r2SCAN meta-GGA gives RbAu2As in Cmcm a density of 7.434 g/cm³, a mean distance to the nearest neighbour of 2.723 Å, a lattice constant a of 4.747 Å, a lattice constant b of 14.16 Å, a lattice constant c of 7.368 Å and a mean distance from the Rb site to its 16 nearest neighbours of 3.932 Å.
As measured, MnGeN2 (MgGeN2 type, orthorhombic, Pna21) has a density of 5.15 g/cm³ (hydrostatic displacement in CCl4). r2SCAN meta-GGA predicts that MnGeN₂ in R3̄m (remark: not the ground state) has a density of 6.028 g/cm³, a mean distance to the nearest neighbour of 1.914 Å, a lattice constant a of 2.911 Å, a lattice constant c of 17.52 Å and a mean distance from the Ge site to its 2 nearest neighbours of 1.897 Å.
r2SCAN+rVV10 gives ZrTiWTe6 in P-31m a density of 7.205 g/cm³, a mean distance to the nearest neighbour of 2.785 Å, a lattice constant a of 6.533 Å and a lattice constant c of 13.58 Å.
DFT (PBEsol) gives GaAl₂N₃ in P3m1 a density of 4.256 g/cm³, a mean distance to the nearest neighbour of 1.901 Å, a lattice constant a of 3.124 Å, a lattice constant c of 7.650 Å and a mean distance from the N site to its 4 nearest neighbours of 1.913 Å.
r2SCAN meta-GGA predicts that Ta₆ZrRu in I4/mmm has a density of 14.95 g/cm³, a mean distance to the nearest neighbour of 2.834 Å, a lattice constant a of 4.659 Å, a lattice constant c of 13.08 Å and a mean distance from the Zr site to its 8 nearest neighbours of 2.835 Å.
r2SCAN+D3(BJ) predicts that C34H24O2 in C2/c has a density of 1.367 g/cm³, a mean distance to the nearest neighbour of 1.141 Å, a lattice constant a of 24.50 Å, a lattice constant b of 5.210 Å, a lattice constant c of 20.58 Å and a β of the conventional cell of 120.8 °.
r2SCAN meta-GGA predicts that AsOF in P4₁2₁2 has a density of 4.104 g/cm³, a mean distance to the nearest neighbour of 1.824 Å, a lattice constant a of 5.053 Å, a lattice constant c of 6.969 Å and a mean distance from the As site to its 6 nearest neighbours of 2.229 Å.
r2SCAN meta-GGA predicts that Cr₃Ir in Pm3̄m has a density of 11.83 g/cm³, a mean distance to the nearest neighbour of 2.585 Å, a lattice constant a of 3.656 Å and a mean distance from the Cr site to its 12 nearest neighbours of 2.585 Å.